Calculated properties

Co4HfZrSi4 (space group C2/m, no. 12) was studied in PBEsol, where its shortest Hf nearest-neighbour distance equals 2.866 Å and its largest Hf–ligand distance in the first coordination shell equals 3.030 Å. HfMo2N3 (space group C2/m, no. 12) was studied in r2SCAN, where its shortest Hf nearest-neighbour distance equals 2.186 Å and its largest Hf–ligand distance in the first coordination shell equals 2.277 Å. NbHf3O8 (space group P2/m, no. 10) was studied in r2SCAN, where its shortest Hf nearest-neighbour distance equals 2.064 Å and its largest Hf–ligand distance in the first coordination shell equals 2.089 Å. ordered Hf0.8Zr0.2O2 (space group C2/m, no. 12) was studied in PBEsol, where its shortest Hf nearest-neighbour distance equals 2.163 Å and its largest Hf–ligand distance in the first coordination shell equals 2.181 Å. Within PBE, Pb2HfGeN4 (space group Cm, no. 8) is found to have a shortest Hf nearest-neighbour distance of 2.036 Å and a largest Hf–ligand distance in the first coordination shell of 2.077 Å.